First-principles data

IrPtNi₂Al₄ intermetallic (space group I4mm) by r2SCAN-L => enthalpy of formation -0.78 eV/atom
HfMnCoSn intermetallic (space group F-43m) by BEEF-vdW => enthalpy of formation -0.22 eV/atom
V₁₁Co intermetallic (space group Immm) by PET-OMat-S (machine-learned potential) => enthalpy of formation -0.06 eV/atom
V₂Mn intermetallic (space group I4/mmm) by RPA@PBEsol (remark: doubtful: it includes the strain energy of another functional's geometry) => enthalpy of formation -0.23 eV/atom
Mo₃MnIn₂C₂ (molybdenum manganese indium carbide) (space group P3m1) by RPA@PBEsol (remark: doubtful: it includes the strain energy of another functional's geometry) => enthalpy of formation -0.04 eV/atom
Y₂InC (yttrium indium carbide) (space group P6₃/mmc) by PBEsol => enthalpy of formation -0.44 eV/atom
ordered CoS₀.₂₅Te₀.₇₅ (space group P4mm) by TPSS (remark: doubtful: it includes the strain energy of another functional's geometry) => enthalpy of formation -0.10 eV/atom
LaScOSe₂ (space group P4/nmm) by vdW-DF2 => enthalpy of formation -2.57 eV/atom
Sr3MoSe6 (space group P21/c) by PBEsol => enthalpy of formation -1.15 eV/atom
Ta2Pb (space group I4/mmm) by RPA@r2SCAN => enthalpy of formation 0.23 eV/atom
Hf₄Mo intermetallic (space group R-3m) by HSE06 => enthalpy of formation 0.06 eV/atom
Hg₄SrAs₂ (mercury strontium arsenide) (space group R-3m) by PBEsol+D3(BJ) (remark: doubtful: it includes the strain energy of another functional's geometry) => enthalpy of formation -0.20 eV/atom
In₂Ga₅As₅Sb₂ (space group R3m) by optPBE-vdW => enthalpy of formation -0.23 eV/atom
CsKSe (cesium potassium selenide) (space group P4/nmm) by PBEsol => enthalpy of formation -1.09 eV/atom
Ag2AuSn4 (space group C2/m) by PET-OMat-S (machine-learned potential) => enthalpy of formation -0.05 eV/atom
PtPdLiGa intermetallic (space group P4mm) by PBEsol => enthalpy of formation -0.63 eV/atom